TiSbI [#156] (1 GPa) was studied in LDA (remark: doubtful: the gap is so narrow that the bands may be crossed or inverted), where its calculated lowest direct band-gap energy E_dir equals 0.372 eV.
cubic perovskite CaZrO₃ was studied in HSE06@PBE, where its calculated lowest direct band-gap energy E_dir equals 5.637 eV.